First-principles data

compound  space group  theory  remark  result
rubidium lanthanum oxide RbLaO2  P63/mmc, no. 194  DFT (LDA)  -  hole mass (harmonic mean over directions) 1.557 m_e
Zn2SO  Pm, no. 6  N12  -  hole mass (harmonic mean over directions) 0.535 m_e; shear modulus (Hill average) 39.14 GPa; Young's modulus (Hill average) 104.3 GPa; highest zone-centre vibration of the computed cell 492.1 cm⁻¹; Poisson's ratio (Hill average) 0.332; longitudinal speed of sound in a polycrystal 5.634 km/s
cadmium mercury sulfide CdHg2S3  Cmc21, no. 36  r²SCAN+D4  -  hole mass (harmonic mean over directions) 0.170 m_e
lutetium indium selenide LuInSe2  R-3m, no. 166  WC  -  hole mass (harmonic mean over directions) 0.176 m_e
ordered PdSi0.5Ge0.5S3  Cm, no. 8  rVV10  -  hole mass (harmonic mean over directions) 0.999 m_e; shear modulus (Hill average) 13.09 GPa; Young's modulus (Hill average) 34.34 GPa; highest zone-centre vibration of the computed cell 516.2 cm⁻¹; energy of mixing from PdGeS3 and PdSiS3 in the C2/m structure 1.228 meV/atom; Poisson's ratio (Hill average) 0.311
TlSnI3  R-3  rVV10  -  hole mass (harmonic mean over directions) 0.459 m_e; shear modulus (Hill average) 1.51 GPa; Young's modulus (Hill average) 4.41 GPa; elastic constant C11 19.58 GPa; elastic constant C12 17.61 GPa
Bi2S2Te  C2/m, no. 12  DFT (PBEsol)  -  hole mass (harmonic mean over directions) 0.942 m_e
Y2BiSbO8  Cmmm  DFT (PBEsol)  -  hole mass (harmonic mean over directions) 1.946 m_e; shear modulus (Hill average) 68.11 GPa; Young's modulus (Hill average) 178.3 GPa; Poisson's ratio (Hill average) 0.309; longitudinal speed of sound in a polycrystal 6.212 km/s; transverse speed of sound in a polycrystal 3.267 km/s
NaSr2InI5Br  P1, no. 1  DFT (r2SCAN)  -  hole mass (harmonic mean over directions) 4.628 m_e; highest zone-centre vibration of the computed cell 140.8 cm⁻¹; energy of mixing from NaSr2InBr6 and NaSr2InI6 in the R3 structure 0.685 meV/atom
potassium magnesium zirconium sulfide K2MgZrS4  P2/m, no. 10  vdW-DF3-opt1  -  hole mass (harmonic mean over directions) 0.630 m_e
ordered LiTa0.5Nb0.5O3  P1, no. 1  r²SCAN+D3(BJ)  doubtful  hole mass (harmonic mean over directions) 1.582 m_e
rubidium lithium zirconium telluride Rb2Li2ZrTe4  C222, no. 21  TASK  -  hole mass (harmonic mean over directions) 0.781 m_e